First-principles data

Al7AuSr2 (P-4m2) | DFT (PBEsol) | formation energy -0.33 eV/atom